In$_{3}$Ga$_{3}$P$_{4}$As$_{2}$ in #8 was studied in PBE+D3(BJ), where its hole mass (harmonic mean over directions) equals 0.083 m_e.
Y2HfTiO7 in Cm (-3% biaxial strain in the (010) plane, other dimensions held) was studied in PBEsol, where its hole mass (harmonic mean over directions) equals 1.456 m_e.